r2SCAN meta-GGA predicts that the (110) surface of ZrTa3N4 in Pm-3m (remark: perhaps lowered by a distortion) has a surface formation energy of 1.80 J/m^2. r²SCAN+U gives ZnNiAs2O7 in #14 a heat of formation of -1.47 eV/atom. HSE06 hybrid DFT gives potassium titanium fluoride (K2TiF6) in #164 a heat of formation of -3.40 eV/atom. strained cells' levels (r²SCAN, without spin-orbit coupling) predicts that CaGeTe2 in #6 has an electron deformation potential of 2.5 eV. HSE06 hybrid DFT gives Au3PTe4 in #31 (remark: without spin-orbit coupling) a calculated energy band gap of 0.00 eV. r2SCAN meta-GGA gives scandium iron silicide (Sc2Fe3Si) in #194 a crystal density of 5.46 g/cm3, an energy relative to competing phases of -47 meV/atom, a cohesive energy of 4.89 eV/atom and a DOS at the Fermi level of 0.20 per eV per atom. r2SCAN meta-GGA predicts that spinel CuCr2Te4 has a magnetic moment per atom of 0.78 μB/atom. In experiments on it, the saturation moment per atom is 0.704 μB (normal spinel). Meep, on r²SCAN with the gap of HSE06 predicts that strontium gallium oxide (Sr2Ga2O5) in #55 has a polarization extinction ratio (PER) of the wire grid at 193 nm of 7.4 dB and an optical transmission through the wire-grid polarizer (WGP) at 193 nm of 63 %. r²SCAN+U gives sodium lithium chromium oxide (NaLiCrO4) in #63 a mean atomic volume of 12.4 Å³ per atom. HSE06 hybrid DFT predicts that ordered Sr0.75Ca0.25TiO3 in #5 has a magnetic moment per atom of 0.00 μB/atom. HSE06 hybrid DFT gives Zn2MoO4(TeO3) in #4 a magnetic moment per atom of 0.00 μB/atom. r2SCAN meta-GGA gives nickel gallium boride (Ni21Ga2B6) in #225 a heat of formation of -0.29 eV/atom. Boltzmann equation in r²SCAN+rVV10 gives ordered CdSnSb0.5P1.5 in #5 a relative coherence contribution to the lattice thermal conductivity at 300 K (BTE, r2SCAN) of 0.55 %, a κ_L,max/κ_L,min at 300 K (r2SCAN, BTE) of 1.21, a lowest directional κ_L at 300 K (r2SCAN, phonon BTE) of 7.62 W/mK, a r2SCAN BTE mode-averaged phonon linewidth normalized by frequency at 300 K of 0.83 % and a r²SCAN+rVV10 κ_l,avg at T = 300 K of 8.4 W/mK. HSE06 hybrid DFT predicts that ordered Mg0.5Cd0.5Se0.5S0.5 in #33 has a calculated energy band gap of 2.89 eV. r2SCAN meta-GGA gives α-Zn2V2O7 a crystal density of 3.95 g/cm3, an energy relative to competing phases of -20 meV/atom and a cohesive energy of 5.15 eV/atom. r2SCAN meta-GGA predicts that Hf3ZrN4 in P63/mmc has a degree of current spin polarization (negative when minority-spin dominated) of 0.00 %, a minimum plasma frequency over all directions of 3.80 eV, a ħω_p (largest principal component) of 4.24 eV, a ρ_0λ of 20.3 10⁻¹⁶ Ω m², a ρλ figure of merit along the optimum axis of 19.6 10⁻¹⁶ Ω m² and a resistivity–mean free path product along the least favorable axis of 20.6 10⁻¹⁶ Ω m².